Calculated properties

Within DFT-r2SCAN, Ti3Mo18Re6Se32 in #1 is found to have a site magnetic moment (max.) of 0.78 μ_B.
Within r2SCAN+rVV10, RuSiO6 in P-3 is found to have an atomic volume of 15.2 Å^3/atom.
Pt2Se in Pm was studied in r2SCAN+rVV10, where its atomic volume equals 18.2 Å^3/atom.
Within DFT-r2SCAN, PbGe2O6 in #60 is found to have a calculated density of 7.88 g/cm3, an energy relative to competing phases of 45 meV per atom and an E_coh of 4.57 eV atom⁻¹.
Cu8Cr4Ge3O16 in #10 was studied in r2SCAN+U, where its calculated density equals 5.80 g/cm3 and its energy relative to competing phases equals 29 meV per atom.
Sr3Nb2As4 in #62 was studied in DFT-r2SCAN, where its magnetic moment per atom equals 0.00 μB per atom.
Within r2SCAN+rVV10, YZnAsO in #129 is found to have a magnetic moment per atom of 0.00 μB per atom.
FeCoAl4 in #12 was studied in DFT-r2SCAN, where its compression modulus equals 157 GPa.
Within DFT-r2SCAN, CrCoIrPdPtZn3 in #129 (remark: the magnetic order is undecided) is found to have a site magnetic moment (max.) of 2.22 μ_B, a Js of 0.00 T, an absolute DOS spin polarization at EF of 0.00 % and a FM stabilisation energy against the most favourable competing order of -1 meV per magnetic atom.
Within r2SCAN+U, K4Fe3GaO8 in #14 is found to have a calculated density of 3.57 g/cm3 and an energy relative to competing phases of 29 meV per atom.
iron diarsenide (FeAs2) in #58 was studied in DFT-r2SCAN, where its site magnetic moment (max.) equals 0.82 μ_B, its Js equals 0.00 T, its absolute DOS spin polarization at EF equals 0.00 % and its FM stabilisation energy against the most favourable competing order equals -95.6 meV per magnetic atom.
The (027) surface of Zr6N7 in #63 was studied in DFT-r2SCAN, where its specific surface energy equals 1.83 J/m².